{"compound": "BaIr6In12", "space_group": "R-3m", "method": "r²SCAN", "unscreened plasma energy of free electrons [eV]": 3.29, "least unscreened plasma energy over polarisations [eV]": 3.05, "lowest plasmon [eV]": 12.79, "plasmonic quality −ε1/ε2 at 633 nm": 0.02, "sunlight absorbed by an opaque piece [%]": 44, "daylight through a 10 nm film [%]": 27}
{"compound": "Ho5In3", "space_group": "I4/mcm", "method": "r²SCAN", "unscreened plasma energy of free electrons [eV]": 2.40, "least unscreened plasma energy over polarisations [eV]": 1.85, "lowest plasmon [eV]": 12.91, "plasmonic quality −ε1/ε2 at 633 nm": 0.03, "sunlight absorbed by an opaque piece [%]": 45, "daylight through a 10 nm film [%]": 32}
{"compound": "VNi9Si2", "space_group": "P4/mmm", "method": "r²SCAN", "unscreened plasma energy of free electrons [eV]": 2.07, "least unscreened plasma energy over polarisations [eV]": 1.30, "lowest plasmon [eV]": 19.48, "plasmonic quality −ε1/ε2 at 633 nm": 0.29, "sunlight absorbed by an opaque piece [%]": 34, "daylight through a 10 nm film [%]": 14}
{"compound": "CaYSb", "space_group": "I4/mmm", "method": "r²SCAN+rVV10", "unscreened plasma energy of free electrons [eV]": 2.36, "least unscreened plasma energy over polarisations [eV]": 1.11, "lowest plasmon [eV]": 13.22, "sunlight absorbed by an opaque piece [%]": 63, "daylight through a 10 nm film [%]": 49, "width of hyperbolic range [eV]": 0.00}
{"compound": "Y2PdCuGa4", "space_group": "Amm2", "method": "r²SCAN", "unscreened plasma energy of free electrons [eV]": 3.36, "least unscreened plasma energy over polarisations [eV]": 2.74, "lowest plasmon [eV]": 14.06, "plasmonic quality −ε1/ε2 at 633 nm": 0.08, "sunlight absorbed by an opaque piece [%]": 44, "daylight through a 10 nm film [%]": 23}
{"compound": "ordered BaMg0.5Zn0.5", "space_group": "P4/mmm", "method": "r²SCAN", "unscreened plasma energy of free electrons [eV]": 4.14, "least unscreened plasma energy over polarisations [eV]": 4.06, "lowest plasmon [eV]": 7.87, "plasmonic quality −ε1/ε2 at 633 nm": 0.08, "sunlight absorbed by an opaque piece [%]": 39, "daylight through a 10 nm film [%]": 33}
{"compound": "BaYAuSi3", "space_group": "Fmmm", "method": "r²SCAN", "unscreened plasma energy of free electrons [eV]": 2.89, "least unscreened plasma energy over polarisations [eV]": 2.59, "lowest plasmon [eV]": 12.65, "sunlight absorbed by an opaque piece [%]": 55, "daylight through a 10 nm film [%]": 25, "width of hyperbolic range [eV]": 0.00}
{"compound": "Ti2Ga3Al", "space_group": "Cmmm", "method": "r²SCAN", "unscreened plasma energy of free electrons [eV]": 3.80, "least unscreened plasma energy over polarisations [eV]": 3.17, "lowest plasmon [eV]": 15.91, "sunlight absorbed by an opaque piece [%]": 45, "daylight through a 10 nm film [%]": 19, "width of hyperbolic range [eV]": 0.00}
{"compound": "BaAu4Ga4", "space_group": "P4_2/nmc", "method": "r²SCAN", "unscreened plasma energy of free electrons [eV]": 4.82, "least unscreened plasma energy over polarisations [eV]": 4.11, "lowest plasmon [eV]": 11.37, "plasmonic quality −ε1/ε2 at 633 nm": 0.50, "sunlight absorbed by an opaque piece [%]": 29, "daylight through a 10 nm film [%]": 22}
{"compound": "La2Ir3Sn", "space_group": "R-3m", "method": "r²SCAN", "unscreened plasma energy of free electrons [eV]": 4.10, "least unscreened plasma energy over polarisations [eV]": 3.58, "lowest plasmon [eV]": 12.88, "plasmonic quality −ε1/ε2 at 633 nm": 0.07, "sunlight absorbed by an opaque piece [%]": 41, "daylight through a 10 nm film [%]": 24}
{"compound": "Rh2IrTe6", "space_group": "C2/m", "method": "r²SCAN", "unscreened plasma energy of free electrons [eV]": 2.05, "least unscreened plasma energy over polarisations [eV]": 1.08, "lowest plasmon [eV]": 18.93, "sunlight absorbed by an opaque piece [%]": 49, "daylight through a 10 nm film [%]": 18, "width of hyperbolic range [eV]": 0.05}
{"compound": "Sc6SnGe2Se3", "space_group": "C2/m", "method": "r²SCAN", "unscreened plasma energy of free electrons [eV]": 2.30, "least unscreened plasma energy over polarisations [eV]": 2.13, "lowest plasmon [eV]": 16.58, "sunlight absorbed by an opaque piece [%]": 56, "daylight through a 10 nm film [%]": 34, "width of hyperbolic range [eV]": 0.00}
{"compound": "CaCo2ZnGe2", "space_group": "P-3m1", "method": "r²SCAN", "unscreened plasma energy of free electrons [eV]": 4.35, "least unscreened plasma energy over polarisations [eV]": 2.29, "lowest plasmon [eV]": 15.74, "plasmonic quality −ε1/ε2 at 633 nm": 0.15, "sunlight absorbed by an opaque piece [%]": 48, "daylight through a 10 nm film [%]": 35}
{"compound": "Ti2IrPdCu2Ga2", "space_group": "P-4m2", "method": "r²SCAN", "unscreened plasma energy of free electrons [eV]": 3.07, "lowest plasmon [eV]": 15.18, "sunlight absorbed by an opaque piece [%]": 49, "daylight through a 10 nm film [%]": 26, "width of hyperbolic range [eV]": 0.00, "mean interband ε2 from 800 to 2500 nm": 21}
{"compound": "Sc6PTe3S2", "space_group": "C2/m", "method": "r²SCAN", "unscreened plasma energy of free electrons [eV]": 2.78, "least unscreened plasma energy over polarisations [eV]": 1.51, "lowest plasmon [eV]": 17.77, "sunlight absorbed by an opaque piece [%]": 56, "daylight through a 10 nm film [%]": 44, "width of hyperbolic range [eV]": 0.53}
{"compound": "MgHfZrIn", "space_group": "P4/nmm", "method": "r²SCAN", "unscreened plasma energy of free electrons [eV]": 2.87, "least unscreened plasma energy over polarisations [eV]": 2.63, "lowest plasmon [eV]": 14.05, "plasmonic quality −ε1/ε2 at 633 nm": 0.11, "sunlight absorbed by an opaque piece [%]": 39, "daylight through a 10 nm film [%]": 18}